First-principles data

Formula	Symmetry	System	Functional	Remark	Result
orthorhombic B4 Cr1 Mn1	Pmmm	-	PBEsol	not the ground state	DOS near E_F (about ±0.4 eV) 0.566 states/eV per atom; largest single-site spin moment (m_max) 1.857 Bohr magnetons
cubic La2 O3	Ia-3	fixed Gd2O3 cell	PBE	-	hole effective mass (harmonic mean over directions) 1.440 m_e
cubic Ba1 Ca1 O6 Ti2	Fm-3m	(111)-plane biaxial strain: -0.75%	r2SCAN	doubtful: the result may have an error that comes from the set-up or the analysis	hole effective mass (harmonic mean over directions) 1.189 m_e
trigonal Fe2 Ni1	P-3m1	+2% (0001) biaxial strain, out-of-plane dimension fixed	PBE	-	DOS near E_F (about ±0.2 eV) 1.050 states/eV per atom; mean Fermi velocity ⟨v_F⟩ 2.810 10⁵ m/s; spin polarization near the Fermi level -69.40 %; largest single-site spin moment (m_max) 2.625 Bohr magnetons; E(ε) − E(0) 9.747 meV atom⁻¹; average in-plane stress (σ_xx + σ_yy)/2 (tensile > 0) 6.743 GPa
monoclinic Bi2 Ni3 Sn2	Cm	-1% strain applied along the [100] axis	PBE	-	DOS near E_F (about ±0.2 eV) 0.511 states/eV per atom; E(ε) − E(0) 0.698 meV atom⁻¹; uniaxial stress (tension positive) -1.022 GPa
trigonal C1 Ge5 Pb2	P3m1	-	MACE-MPA-0 (machine-learned potential)	-	polycrystalline shear modulus in the Voigt-Reuss-Hill approximation 18.75 GPa; VRH Young's modulus 50.36 GPa; elastic tensor component C11 75.78 GPa; elastic tensor component C12 36.33 GPa; elastic tensor component C13 40.74 GPa; elastic tensor component C33 98.46 GPa
orthorhombic Ge1 Hf1 O4	Pmn2_1	-	vdW-DF2	-	hole effective mass (harmonic mean over directions) 3.342 m_e
VTa2C3	P-3m1	-	r2SCAN	-	DOS near E_F (about ±0.2 eV) 0.398 states/eV per atom
trigonal Bi2 Li3 Na3	P3m1	-	PBE	-	bulk modulus 19 GPa
chalcopyrite CdSnP2	-	-	PET-OMAD-S (machine-learned potential)	-	volume 25.0 Å³/atom
rhombohedral La1 O6 Sr2 Ta1	R-3	-	PBEsol	-	elastic tensor component C33 184.4 GPa; elastic tensor component C44 33.51 GPa; VRH Poisson's ratio 0.344; polycrystalline longitudinal sound velocity 5.388 km/s; polycrystalline transverse sound velocity 2.625 km/s; Debye characteristic temperature from elastic data 355.4 K
hexagonal Co2 Cs2 F9 K1	P6_3/mmc	-	PBE+U	-	heat of formation -2.64 eV atom⁻¹
trigonal Al1 As2 Ga2 Sb1	P3m1	-2% strain applied along the [11-20] axis	PBEsol	-	E(ε) − E(0) 2.705 meV atom⁻¹; uniaxial stress (tension positive) -1.810 GPa
tetragonal Ga2 N5 Sc2 Y1	I4mm	-	PET-MAD-S 1.6 (machine-learned potential)	without LO-TO splitting	highest phonon wavenumber at q = 0 (without LO–TO splitting) 677 cm⁻¹
Br1 In2 Sb1	-	nanosheet, fixed In2SbCl cell	vdW-DF-C09	doubtful	hole effective mass (harmonic mean over directions) 0.652 m_e
AgCuCl2	P3m1	+1.2% biaxial strain in the (0001) plane	GFN1-xTB (tight binding)	-	calculated minimum direct band gap 1.739 eV